Calculated properties

Pt at the Σ11 (113)[1-10] symmetric tilt grain boundary in fcc Ir, one solute atom per 0.86 nm² / RPBE (remark: the same calculation in r2SCAN missed its lab check) / solute segregation energy to the lowest-energy site from a substitutional site in bulk Ir (negative if bound): -0.17 eV